Calculated properties

tetragonal Na2La2Si3O10 (space group I4/mmm), F atom occupying an O lattice site (site 2 of 4), 10% F doping / r²SCAN / calculated largest eigenvalue gap in the neighborhood of the Fermi level: 2.604 eV / calculated HOMO-LUMO gap: 0.000 eV
Ti, (0001) film, about 9 Å thick, with Ag for the outermost Ti / GGA-PBEsol / work function: 3.95 eV
tetragonal Cd4ZnSe5 (space group I-4m2), P atom occupying a Se lattice site (site 1 of 3), 10% P doping / r²SCAN / calculated largest eigenvalue gap in the neighborhood of the Fermi level: 0.995 eV / calculated HOMO-LUMO gap: 0.000 eV
rhombohedral SrCaO2 (space group R-3m), P atom occupying an O lattice site, 1-in-14 replacement / LDA / total spin magnetic moment of the cell: 0.997 μB / largest single-site spin moment (m_max): 0.299 μB